Calculated properties

freestanding Hf$_{0.5}$Zr$_{0.5}$O$_{2}$ membrane with (001) faces and 6 cation layers, derived from the tetragonal P42/nmc polymorph, Miller indices referred to a 3.6 × 3.6 × 5.2 Å cell, alternating Hf and Zr planes, 1 HF adsorbed per 26 Å² cell on each surface
functional: HSE06 on r²SCAN+rVV10 geometries
remark: not checked against measurements; the film left that phase as it relaxed, and what it became depends on the search
surface excess energy per unit area relative to the parent crystal and gaseous HF at 0 K, averaged over both sides: -0.128 J/m²
ΔE vs. bulk m-phase (P21/c) and free HF at 0 K: 90.2 meV per cation
average adsorption energy E$_{ads}$ per HF molecule, referenced to the clean slab (negative if favourable): -2.282 eV

a free-standing (110) film of 6 cation layers cut from tetragonal (P42/nmc) HfO2, indexed on a 3.6 × 3.6 × 5.2 Å cell, with 2 NH3 taken up on each face per 26 Å² cell
functional: PBEsol on r²SCAN+rVV10 geometries
remark: not checked against measurements; the film left that phase as it relaxed, and what it became depends on the search; the phase may yet survive in DFT
surface excess energy per unit area relative to the parent crystal and gaseous NH$_{3}$ at 0 K, averaged over both sides: 0.241 J/m²
ΔE vs. bulk m-phase (P21/c) and free NH$_{3}$ at 0 K: 199.9 meV per cation

free-standing (001) slab of polar orthorhombic (Pca21) ZrO$_{2}$ with 6 cation layers, polar c axis, 2 HCl adsorbed on each surface per 27 Å² cell, surfaces labeled by the as-cut polarization
functional: one-shot HSE06 on r²SCAN+rVV10 orbitals and geometries
remark: not checked against measurements; the film left that phase as it relaxed, and what it became depends on the search
surface excess energy per unit area relative to the parent crystal and gaseous HCl at 0 K, averaged over both sides: -0.097 J/m²
ΔE vs. bulk m-phase (P21/c) and free HCl at 0 K: 35.5 meV per cation